DFT results

| Formula | Case | Theory | Remark | Result |
|---|---|---|---|---|
| amorphous multicomponent oxide with In, Ga and Zn cations in a mole ratio of 1:2:1 | O atom (bonded to 1 In, 1 Ga and 1 Zn; 3.37 Å from the defect) at interstitial H (charge -1; as a hydroxyl; nearest metals Ga at 2.3 Å, Ga at 2.3 Å, Zn at 2.8 Å, Zn at 3.0 Å and In at 3.0 Å) | r2SCAN | not checked against measurements; a learned potential made the glass; metals trap two of the electrons, and in HSE06 such forms are almost never as stable as charge +1; includes a lasting rearrangement of the glass; without the cell's charged background, about 0.2 eV higher per unit of positive charge; with the core hole its sign may differ | initial-state O 1s binding-energy shift (relative to its element's mean in the defect-free film) -0.24 eV; initial-state O 1s binding-energy shift (relative to the same atom without the defect) -0.33 eV |
| unmodified RuAl (110) surface | ordered monolayer of the alcohol C18H38O (R-OH → RO* + ½ H2, R = octadecyl), 3.19 molecules/nm², 2 per cell | r²SCAN+rVV10 on rev-vdW-DF2 geometries | not checked against measurements; r2SCAN+rVV10's magnetism here may be an artefact | reaction energy per molecule (from the uncoated surface and the gas, negative if favourable) -2.51 eV; work function of the uncoated surface 4.82 eV |
| hydroxylated monoclinic HfO₂(001) surface (7.6 bridging OH/nm²) | surface Hf atom (bonded to 6 O; 1.5 Å below the adsorbate-free surface's top heavy atom) beside the adsorbed product of the step O-H* + (O)2HfCl2* → (O)3HfCl* + HCl (earlier: HfCl4 binds at O-H and loses Cl as HCl, then the grafted group loses Cl as HCl to another O-H), areal coverage of 0.95 per square nanometer | PBEsol ΔSCF on r²SCAN+rVV10 geometries | its lab check passed, but had no case like this; the product may have lower forms; less sure for a transition metal in a compound | core-level Hf 4f7/2 binding-energy shift (relative to the substrate's own line) -0.22 eV |
| initially bare rutile SnO2(110), after replacing 7.0 O per nm² by S | 1.29 nm² cell | r²SCAN+rVV10 | sensitive to the slab's thickness | mean Bader charge before the modification (surface Sn bonded to 2 S of the added atoms) 2.55 e; mean Bader charge after the modification (surface Sn bonded to 2 S of the added atoms) 2.28 e; mean length of the intact back bonds to O before the modification (surface Sn bonded to 2 S of the added atoms) 2.084 Å; mean length of the intact back bonds to O after the modification (surface Sn bonded to 2 S of the added atoms) 2.088 Å |